Task: estimate the r2SCAN with semicore states result for an O atom (bonded to 1 In, 1 Ga and 2 Zn at 1.92 to 2.18 Å) in InGaZnO4 (amorphous) (pristine, quenched model 4) (remark: such values missed their lab check; a learned potential made the glass; the sign means little, as η is near 1).
Answer: ¹⁷O NMR quadrupolar coupling parameter C_Q 1.52 MHz

Q: What does LAK on r2SCAN geometries give for an O atom (bonded to 1 In and 3 Zn; to 1 In and 4 Zn without the defect; 2.55 Å from the defect) at an O vacancy (charge +2; the missing O was bonded to 2 In and 2 Zn; nearest metals In at 1.8 Å, Zn at 2.2 Å, Zn at 2.5 Å, In at 2.9 Å and Zn at 3.2 Å) in amorphous ternary oxide containing indium and zinc in a mole ratio of 1 to 5 (remark: such values missed their lab check; a learned potential made the glass)?
A: The ¹⁷O NMR quadrupolar coupling parameter C_Q is -3.27 MHz.

Q: What does HSE06 on r2SCAN geometries give for an O atom (bonded to 2 Ga and 1 Zn; 2.96 Å from the defect) at an O vacancy holding two H (charge +2; as one H on metal and a hydroxyl; the missing O was bonded to 2 Ga and 1 Zn; nearest metals Ga at 1.8 Å, Ga at 1.9 Å, Zn at 2.1 Å, Ga at 2.5 Å and Ga at 3.7 Å) in In-Ga-Zn oxide (amorphous, 2:1:1 metal atomic ratio) (remark: such values missed their lab check; a learned potential made the glass)?
A: The ¹⁷O NMR quadrupolar coupling parameter C_Q is 5.00 MHz.

Q: What does HSE06 on r2SCAN geometries give for an O atom (bonded to 4 In at 2.09 to 2.32 Å) in amorphous In-Ga oxide (In:Ga = 3:1) (defect-free, quenched sample 4) (remark: such values missed their lab check; a learned potential made the glass)?
A: The ¹⁷O NMR quadrupolar coupling parameter C_Q is 3.56 MHz.

Task: estimate the HSE06 on r2SCAN geometries result for an O atom (bonded to 3 In; 2.81 Å from the defect) at an O vacancy holding one H (charge +1; as H on metal; the missing O was bonded to 3 In and 1 Zn; nearest metals Zn at 1.8 Å, In at 2.2 Å, In at 2.3 Å, In at 2.5 Å and In at 3.6 Å) in In-Ga-Zn oxide (amorphous, 5:1:3 metal atomic ratio) (remark: such values missed their lab check; a learned potential made the glass).
Answer: ¹⁷O NMR quadrupolar coupling parameter C_Q 5.14 MHz

Q: What does HSE06 on r2SCAN geometries give for an O atom (neighbours Zn at 1.94 Å (which has 4 O), Zn at 1.97 Å (4 O), In at 2.13 Å (6 O); 2.43 Å from the defect) at an O vacancy (charge +2; the missing O was bonded to 4 In; nearest metals In at 2.1 Å, In at 2.3 Å, In at 2.3 Å, In at 2.6 Å and Zn at 3.0 Å) in amorphous ternary oxide containing indium and zinc in a mole ratio of 1 to 1 (remark: such values missed their lab check; a learned potential made the glass)?
A: The ¹⁷O NMR quadrupolar coupling parameter C_Q is 3.95 MHz and the η (EFG) is 0.76.

Q: What does LAK on r2SCAN geometries give for an O atom (bonded to 1 Ga and 3 Zn at 1.88 to 2.28 Å) in amorphous Ga-Zn oxide (Ga:Zn = 1:5) (defect-free, quenched sample 1) (remark: such values missed their lab check; a learned potential made the glass)?
A: The ¹⁷O NMR quadrupolar coupling parameter C_Q is 3.21 MHz.

Q: What does HSE06 on r2SCAN geometries give for an O atom (bonded to 1 In and 3 Zn at 1.91 to 2.29 Å) in In-Ga-Zn oxide (amorphous, 5:1:6 metal atomic ratio) (pristine, quenched model 2) (remark: such values missed their lab check; a learned potential made the glass)?
A: The ¹⁷O NMR quadrupolar coupling parameter C_Q is 3.71 MHz.

Task: estimate the HSE06 on r2SCAN geometries result for an O atom (bonded to 2 In and 1 Zn; 3.55 Å from the defect) at interstitial H (charge -1; as H on metal; nearest metals In at 1.9 Å, In at 2.1 Å, In at 2.9 Å, In at 3.2 Å and In at 3.7 Å) in amorphous In-Ga-Zn oxide (In:Ga:Zn = 3:1:1) (remark: such values missed their lab check; a learned potential made the glass; usually not the lowest form at this charge; includes a lasting rearrangement of the glass).
Answer: ¹⁷O NMR quadrupolar coupling parameter C_Q 5.44 MHz

Task: estimate the HSE06 on r2SCAN geometries result for an O atom (bonded to 3 In and 1 Ga; 3.26 Å from the defect) at interstitial H (charge +1; as a hydroxyl; nearest metals In at 2.7 Å, In at 2.7 Å, In at 2.8 Å, In at 2.8 Å and In at 2.9 Å) in amorphous In-Ga-Zn oxide (In:Ga:Zn = 10:1:1) (remark: such values missed their lab check; a learned potential made the glass; the sign means little, as η is near 1).
Answer: ¹⁷O NMR quadrupolar coupling parameter C_Q 2.29 MHz

Q: What does HSE06 on r2SCAN geometries give for an O atom (bonded to 1 In, 1 Ga and 1 Zn; 3.29 Å from the defect) at interstitial H (charge -1; as a hydroxyl; nearest metals Ga at 2.4 Å, Zn at 2.5 Å, Zn at 2.5 Å, In at 2.5 Å and Zn at 2.6 Å) in In-Ga-Zn oxide (amorphous, 2:1:3 metal atomic ratio) (remark: such values missed their lab check; a learned potential made the glass; it may ionize in a larger cell; metals trap two of the electrons, and in HSE06 such forms are almost never as stable as charge +1; includes a lasting rearrangement of the glass)?
A: The ¹⁷O NMR quadrupolar coupling parameter C_Q is 4.33 MHz.

Task: estimate the LAK on r2SCAN geometries result for an O atom (bonded to 1 In, 1 Ga and 2 Zn at 1.87 to 2.17 Å) in In-Ga-Zn oxide (amorphous, 3:1:2 metal atomic ratio) (pristine, quenched model 1) (remark: such values missed their lab check; a learned potential made the glass).
Answer: ¹⁷O NMR quadrupolar coupling parameter C_Q -2.98 MHz